amorphous-phase InGaZnO4, O atom (bonded to 3 In at 2.08 to 2.14 Å), defect-free, quenched sample 4
functional: HSE06 on r2SCAN geometries
remark: such values missed their lab check; a learned potential made the glass
nuclear quadrupole coupling constant C_Q of ¹⁷O: 4.93 MHz